Computed values

gaseous TiF4(CO) (name: carbonyltetrafluorotitanium) was studied in ωB97X-D3(BJ), where its shortest Ti-F distance (center to ligand) equals 1.743 Å, its longest Ti-F distance (center to ligand) equals 1.754 Å, its Ti-C distance equals 2.756 Å, its smallest C-Ti-F angle equals 76 degrees, its largest C-Ti-F angle equals 180 degrees and its smallest F-Ti-F angle equals 104 degrees.
gaseous TiF4(AsH3) (name: (arsine)tetrafluorotitanium) was studied in ωB97X-D3(BJ), where its shortest Ti-F distance (center to ligand) equals 1.751 Å, its longest Ti-F distance (center to ligand) equals 1.762 Å, its Ti-As distance equals 2.903 Å, its smallest As-Ti-F angle equals 79 degrees, its largest As-Ti-F angle equals 180 degrees and its smallest F-Ti-F angle equals 101 degrees.
gaseous TiF4(thf)⁻ (doublet, anion of: tetrafluoro(tetrahydrofuran)titanium) was studied in ωB97X-D3(BJ), where its shortest Ti-F distance (center to ligand) equals 1.876 Å, its longest Ti-F distance (center to ligand) equals 1.903 Å, its Ti-O distance equals 2.445 Å, its smallest F-Ti-F angle equals 97 degrees, its largest F-Ti-F angle equals 135 degrees and its smallest F-Ti-O angle equals 79 degrees.